{"formula": "reaction CuCl(NH3)(g) + e⁻ → Cu(NH3)⁻(g) + Cl(g)", "xc": "r²SCAN-D4//ωB97X-D3(BJ)", "remark": "not checked against measurements", "thermochemical threshold energy at 0 K [eV]": 4.69}
{"formula": "gas-phase dissociative electron attachment e⁻ + Si(nPr)(OMe)2 → Si(nPr)(OMe)⁻ + OCH3", "xc": "ωB97M-V//ωB97X-D3(BJ)", "remark": "not checked against measurements", "thermochemical threshold energy at 0 K [eV]": 3.12}
{"formula": "electron-induced heterolytic cleavage TeO2Cl2 → TeO2Cl⁺ + Cl⁻ with isomerization of the cation in the gas phase", "xc": "CCSD(T)//ωB97X-D3(BJ)", "remark": "not checked against measurements", "thermochemical threshold energy at 0 K [eV]": 8.21}
{"formula": "the gas-phase ion-pair formation e⁻ + Sn(dmamp)2 → Sn(dmamp)⁺ + dmamp⁻ + e⁻", "case": "dmamp: 1-dimethylamino-2-methyl-2-propoxo", "xc": "PBE0-D3(BJ)//ωB97X-D3(BJ)", "remark": "not checked against measurements", "thermochemical threshold energy at 0 K [eV]": 7.33}
{"formula": "the gas-phase dissociative electron attachment e⁻ + ScEtCl2 → ScCl2⁻ + C2H5", "xc": "PBE0-D3(BJ)//ωB97X-D3(BJ)", "remark": "not checked against measurements", "thermochemical threshold energy at 0 K [eV]": 1.40}
{"formula": "gas-phase dissociative ionization e⁻ + Al(NMe2)2 → Al(NMe2)⁺ + NMe2 + 2 e⁻", "xc": "ωB97M-V//ωB97X-D3(BJ)", "remark": "not checked against measurements; unsure, as CCSD(T) disagrees", "thermochemical threshold energy at 0 K [eV]": 9.50}
{"formula": "the gas-phase dissociative ionization e⁻ + C3F3 → CFCCF⁺ + F + 2 e⁻", "case": "parent molecule: trifluoropropargyl radical", "xc": "ωB97M-V//ωB97X-D3(BJ)", "remark": "not checked against measurements", "thermochemical threshold energy at 0 K [eV]": 13.60}
{"formula": "reaction Al(NH2)3(g) + e⁻ → Al(NH2)2(g) + NH2⁻(g)", "xc": "B2GP-PLYP-D3(BJ)//ωB97X-D3(BJ)", "remark": "not checked against measurements", "thermochemical threshold energy at 0 K [eV]": 3.90}